Simulation summary

| crystal | space group | case | method | result |
|---|---|---|---|---|
| W3Mo5N8 | P-3m1 | at 12 GPa | vdW-DF-C09 | volume per atom 10 Å³ per atom |
| tetragonal IrAgCuAl9 intermetallic | No. 99 | +0.75% (001) biaxial strain | PBEsol | volume per atom 15 Å³ per atom |
| monoclinic FeSr2As2O8 | No. 12 | - | r2SCAN | largest on-site spin moment 3.670 Bohr magnetons |
| chalcopyrite AgInS2 | I-42d | - | LDA | frequency of the lowest Γ-point optical mode (negative values denote imaginary frequencies) 33.05 cm^-1 |